compound; theory; remark; surface reaction energy ΔE, each adsorbate in its own cell [eV]
the reaction Al(C2H5)3F* → Al(C2H5)2F* + C2H5* on Al/Ru-terminated RuAl(110); r2SCAN+rVV10//rev-vdW-DF2; "this method puts whole depositions too far uphill; a bond is so stretched that an adsorbate may be little more than its pieces; the slab's lower magnetic state isn't used"; -0.66
elementary step CCCHCHCC* → CHCHCC* + C2* on Ti₅Si₃(0001) with mixed Si/Ti termination; RPBE//rev-vdW-DF2; "not checked against measurements; the program warned about an electronic state; an adsorbed atom has sunk below the surface"; -1.63